Calculations on Cu(111) grown on Li₃Sb(110), fit 2 with r2SCAN+rVV10 (remark: this method failed a lab check: work of separation) yield an interfacial work of separation of 1.67 J/m^2.

Calculations on ML InSe/NbN(100) with r2SCAN+rVV10 with HSE06 band edges (remark: the sheet didn't stay whole; this method failed a lab check: a barrier's change between two contacts, against spectra) yield a Schottky barrier to the conduction band of 0.358 eV and a Schottky barrier to the valence band of 2.05 eV.

With r2SCAN+rVV10, we obtain for PtSe₂(0001) grown on AlN(101̄0) (remark: this method failed a lab check: work of separation) an interfacial work of separation of 0.585 J/m^2.

Calculations on Cu(110) grown on BaB₂O₄(112̄0) with r2SCAN+rVV10 yield a shortest interfacial contact distance of 1.97 Å and a potential step due to the interface dipole of 2.35 eV.